Calculated properties

Ga₄AlP₃As₂ in Imm2 | GGA-PBEsol | lowest zone-centre optic mode frequency (negative when imaginary): 66.17 cm^-1
Sc₄SiGeS₂ in Cmmm | GGA-PBEsol | volume: 18.6 A^3/atom
VMoBr6 in R-3 | r²SCAN | max. atomic spin moment ms: 2.434 μ_B
Ag₄Cl₂IBr in Aem2 | GFN1-xTB (tight binding) | volume: 30.7 A^3/atom